r²SCAN run on non-crystalline In-Ga oxide of metal composition In:Ga = 2:1, In atom (bonded to 5 O and 1 H; to 6 O without the defect; 2.17 Å from the defect) at an O vacancy holding two H (charge +2; as one H on metal and a hydroxyl; the missing O was bonded to 2 In and 1 Ga; nearest metals Ga at 1.9 Å, In at 2.2 Å, In at 2.2 Å, In at 3.4 Å and In at 3.7 Å) (remark: such values missed their lab check, which had only other elements; a learned potential made the glass) finished: ¹¹⁵In nuclear quadrupole coupling constant (C_Q) = -328 MHz, electric-field-gradient (EFG) asymmetry η = 0.32
transition-state theory on r2SCAN+rVV10 with PBEsol's prefactor run on a single Fe adatom at a close-packed step of V(110) (remark: this method missed its lab check on barriers; the adatom is metastable, as it's lower once it enters or rearranges the surface; functionals disagree on its spin; only a scale, as the barrier is under 3 kT) finished: per-path rate constant for adatom hopping on the terrace at 250 °C = 2.2e+11 s⁻¹, per-path rate constant for adatom hopping on the terrace at 400 °C = 4e+11 s⁻¹
r2SCAN on r2SCAN+rVV10 geometries run on hydrogenated amorphous silicon carbonitride (a-SiCN:H, 21 at.% H, Si46N32C26H28 cell), reaction Si-H + HCl → Si-Cl + H2 of one molecule with one Si-H bond, attack at a single representative 1.5 Å bond, on a four-coordinate Si with H at 1.50 Å and C at 1.78, 1.82 and 1.97 Å, departing H bound to 1 Si (remark: the same calculation in r2SCAN+rVV10 missed its lab check on reaction energies; the glass is a bond-switching model; this glass's gap and easiest reactions may be those of defects) finished: energy of reaction (referenced to the free gas and pristine glass, with the byproduct desorbed to the gas phase, negative when favorable) = -0.81 eV
HSE run on bixbyite yttrium oxide, Si_Y-v_O pair, charge 0, spin 1/2, on the Y site with 6 O at a mean 2.28 Å, about C1 symmetry, nucleus: O with 1 Si at 1.69 Å and 3 Y at 2.42 to 2.47 Å, 1.69 Å from the atom with the most spin (remark: this charge is never the stable one) finished: isotropic hyperfine parameter a for ¹⁷O = -4.97 MHz, ¹⁷O anisotropic HFCC A_aniso (A∥ = A_iso + 2A_aniso) = -7.28 MHz, ¹⁷O quadrupole coupling constant = -2.66 MHz, EFG asymmetry (V_xx − V_yy)/V_zz = 0.28, N↑ − N↓ in the atom's Voronoi cell = 0.048 electrons, PAW-sphere s spin population of the atom = 0.001 electrons
optB88-vdW//rev-vdW-DF2 run on AlCl3 on Cp-covered NiAl(110) (mixed Al/Ni termination, initially 3.7 Cp ligands per nm²), A = 1.64 nm² (remark: the same calculation in rev-vdW-DF2 missed its lab check on clean surfaces; an adsorbed state may be short-lived; the clean surface's cell may differ in width; it binds differently on the clean surface) finished: coverage-induced change in adsorption energy from the clean surface (positive if weaker) = 0.42 eV
r²SCAN run on IrSi (Pnma), Ar migration by the interstitial mechanism, on the way Ar takes a site of Si and pushes that atom out, at the highest saddle for diffusion within the (001) plane, Ar next to 3 Ir and 3 Si, host Ir/Si displaced off the lattice sites finished: QTAIM atomic charge q(Ar) = -0.14 e, V_Bader(Ar) = 14.0 Å3
PBE0-D3(BJ)/SMD//B3LYP-D4 with 12 explicit outer waters run on the aqueous equilibrium [Pt(C3H4N2)(H2O)3]²⁺ + C3H4N2 ⇌ [Pt(C3H4N2)2(H2O)2]²⁺ + H2O, ligand, in any protonation state: pyrazole (remark: the same calculation in ωB97M-V/SMD missed its lab check; the method's mean absolute error on like measurements is 3.3 log units) finished: lg K for complex formation at 25 °C = 11.6
r²SCAN run on one additional F atom incorporated in an amorphous Ta50C25N25 matrix, in one cell, at the highest saddle of the easiest endless path, with nearby atoms Ta 2.10, Ta 2.19, Ta 2.24, C 2.36, Ta 2.40, Ta 2.57 Å away, without zero-point energy (remark: not checked against measurements; for H in metallic glasses such barriers are mostly above the measured ones; a learned potential made the glass) finished: E_a for permeation from F2(g) per atom = -1.31 eV